Simulation summary

Compound	System	Method	Remark	E_form (ref. CH4(g), H2O(g), H2(g)) [eV]
CH3O adsorbed on Ru(0001) precovered with 1.9 (Cp) per nm²	1.59 nm² cell	RPBE//rev-vdW-DF2	the same calculation in rev-vdW-DF2 missed its lab check on clean surfaces	1.46